DFT results

[HSE06] rutile GeO2, O vacancy adjacent to Ga replacing Ge, charge 0, spin 1/2, about Cs symmetry, nucleus: Ge with 5 O at 1.79 to 1.85 Å, 3.63 Å from the atom with the most spin (remark: this charge is never the stable one): germanium-73 quadrupole coupling constant (QCC) = -25.4 MHz, η = 0.67, Voronoi spin population of the atom = 0.063 electrons, Ns↑ − Ns↓ in the atom's PAW sphere = 0.005 electrons, p-orbital spin population in the atom's PAW sphere = 0.007 electrons, integrated d spin density inside the atomic PAW sphere = 0.004 electrons